[DFT-r2SCAN] Ge1 Ni2 V1 in P4/mmm, tetragonal: average spin moment m_s per V site including the moments it induces = 2.44 μ_B
[r2SCAN+U+rVV10] Br6 Mo1 Rb1 Tl2 in P21/c, monoclinic: average spin moment m_s per Mo site including the moments it induces = 3 μ_B
[r2SCAN+U] K2MnSn3O8 in R3m: average spin moment m_s per Mn site including the moments it induces = 5 μ_B
[r2SCAN+U] Mg3CoO4 in Cmmm: average spin moment m_s per Co site including the moments it induces = 3 μ_B
[r2SCAN+U+rVV10] Cl2 Cr1 Cs2 F4 in I4/mmm, tetragonal: average spin moment m_s per Cr site including the moments it induces = 2 μ_B
[r2SCAN+U] Cr1 Na1 O4 Sr1 in P21/m, monoclinic: average spin moment m_s per Cr site including the moments it induces = 1 μ_B
[r2SCAN+U] Ba2 Cr1 O6 Ta1 in Fm-3m, cubic: average spin moment m_s per Cr site including the moments it induces = 3 μ_B
[DFT-r2SCAN] Co1 Zn6 in Fm-3m, cubic: average spin moment m_s per Co site including the moments it induces = 1.09 μ_B
[r2SCAN+U] Mo1 O12 P3 Ti1 in R3c, rhombohedral: average spin moment m_s per Mo site including the moments it induces = 1 μ_B
[r2SCAN+rVV10] C22H28MnN6O10S2 in P-1, triclinic: average spin moment m_s per Mn site including the moments it induces = 5 μ_B
[DFT-r2SCAN] Mo1 P1 Ru1 in Pnma, orthorhombic: average spin moment m_s per Mo site including the moments it induces = 0.70 μ_B
[r2SCAN+U] Co1 Li2 O4 Sr1 in I-42m, tetragonal: average spin moment m_s per Co site including the moments it induces = 5 μ_B